Computed values

Crystal  System  Method  Shortest nonbonded distance from adsorbate Sb to surface H [Å]
SbEt3 adsorbed on α-cristobalite SiO2(101) with 4.9 single silanols per nm²  adsorbed as the whole molecule, 0.61 per square nanometre  r2SCAN+rVV10  2.57